DFT results

Formula & Symmetry & System & Theory & Remark & Result \\
\hline
the reactant complex of the gas-phase oxidative addition RhCl(CO) + NH3 → RhH(NH2)Cl(CO) & - & triplet & r2SCAN-D4//ωB97X-D3(BJ) & not checked against measurements & relative enthalpy at 298 K (vs. separated reactants) -97.7 kJ mol⁻¹ \\
MgCp2 adsorbed on fluorinated monoclinic HfO2(-111), with 18.3 F per nm² & - & adsorbed as the whole molecule, 0.76 per square nanometre & r2SCAN+rVV10 & not checked against measurements; partly dissociated, with a bond stretched by over 18%; the surface is metastable, as it has a lower form; a bond of the surface opens & ΔE_ads (negative means binding) -1.05 eV \\
gaseous GaCl2(NEt2) & - & name: dichloro(diethylamido)gallium & ωB97M-V without VV10//ωB97X-D3(BJ) & not checked against measurements & orientationally averaged static electronic polarizability 17.0 Å³ \\
Ru(0001), with a quarter layer of O in hcp hollows (2×2) & - & O atom (in C5CrO5; bonded to C; one of 3 alike) of reacted Cr(CO)6 (split into C5CrO5 (on Ru) and CO (on Ru)), coverage 0.99 per nm² & r2SCAN ΔSCF on r2SCAN+rVV10 geometries & not checked against measurements; other products may be lower & O 1s core-electron binding energy shift (ΔCEBE) relative to O bound to C in an isolated Cr(CO)6 molecule once the adsorbate-free substrate's work function is added -2.36 eV; O 1s initial-state shift vs. C-bound O in Cr(CO)6(g), adsorbate-free surface work function added -0.11 eV; electronic relaxation part of the work-function-corrected oxygen 1s XPS shift vs. O attached to C in Cr(CO)6 vapour (Φ of the adsorbate-free surface added) -2.25 eV \\
SiCl3N(CH3)2 adsorbed on the (111) facet of NiSi2 with Si as the terminating layer & - & - & optB88-vdW//rev-vdW-DF2 & the same calculation in rev-vdW-DF2 missed its lab check & binding energy to the surface (negative if bound) -0.75 eV; E_form relative to CH4, NH3, SiH4, HCl and H2 gases -1.97 eV \\
fourth transition state in the aqueous cleavage of the Si-O bond of SiF3-OSi(OH)F2 (a cluster model of SiO2) by HF with H3O⁺ & - & 3 further explicit waters, etchant at 1 mol/L, its parts already together, associative path; at this point: Si-O breaks & ωB97M-V/SMD//B3LYP-D4 & - & Wiberg bond order between the central Si and the leaving O 0.04; net atomic charge of the silicon centre from intrinsic atomic orbitals 2.08 e; IAO charge on the leaving O -0.90 e \\
H_i in a-In-Zn-O (In:Zn = 1:5) & - & per-site values, averaged & DFT (r2SCAN) & a learned potential made the glass; not checked against measurements; the RPA puts such levels lower in energy & position of the (+1/-1) defect level below the bottom of the conduction band (hydride centres only in the -1 state) -1.14 eV \\
layered hexagonal polymorph of ZnO (kept unbuckled) with magnesium on 25% of all metal sites (those of one basal plane filled before the adjacent plane is started) & - & unstrained Zn36Mg12O48 supercell & DFT (LDA) & not checked against measurements & cell parameter a 3.402 Å; c lattice parameter 4.310 Å \\
free-standing ZrO2 slab (parent phase: polar orthorhombic Pca21, orientation: (101), cation layers: 8) & - & polar direction c, strained -3% along both in-plane directions, no surface passivation, sides designated by the polarization of the bulk-truncated slab & r2SCAN+rVV10 & not checked against measurements; the film left that phase as it relaxed, and what it became depends on the search & ECoN in cation layer 7 (numbered from the positive face of the polarization) 6.3; ECoN in cation layer 8 (numbered from the positive face of the polarization) 5.0 \\
Cl_O defect in a-In-Zn-O (In/Zn = 1/2) & - & O site originally coordinated by two Zn at 1.95 and 2.03 Å and two In at 2.12 and 2.51 Å & hybrid DFT (HSE06) & a learned potential made the glass; not checked against measurements; one site in one model; includes a lasting rearrangement of the glass & (+1/-1) defect level below the bottom of the conduction band -0.88 eV \\
3C-SiC & - & tungsten replacing carbon (W(C)), q = +4, W relaxed off-site to a vacancy–interstitial-like geometry, no electron–phonon scattering, defect density 1e20 cm⁻³ & PBEsol (partly with r2SCAN force constants) + T-matrix and Boltzmann transport & the same calculation in r2SCAN missed its lab check on dopants that give free carriers; the defect's scattering is probably a little low; may not be converged in the phonon mesh & 300 K lattice thermal conductivity with phonon MFPs boundary-limited to 20 nm 22.0 W/m·K; 300 K lattice thermal conductivity with phonon MFPs boundary-limited to 100 nm 36.4 W/m·K; 300 K lattice thermal conductivity with phonon MFPs boundary-limited to 1000 nm 47.4 W/m·K \\
ordered Hf0.5Zr0.5O2 & Pc & oxygen self-interstitial (O(i)), polar orthorhombic phase, Hf and Zr in alternate (001) planes, charge 0, on the O site with 2 Zr at 2.04 to 2.16 Å and 1 Hf at 2.13 Å, atom: Zr with 8 O at 2.08 to 2.36 Å, 2.2 Å from the defect & r2SCAN ΔSCF & such values missed their lab check, which had only other elements & Zr 3d binding energy shift with respect to the pristine bulk -0.04 eV; initial-state Zr 3d binding-energy shift with respect to the pristine crystal -0.03 eV; final-state term of the Zr 3d CLS (referenced to the defect-free bulk) -0.01 eV \\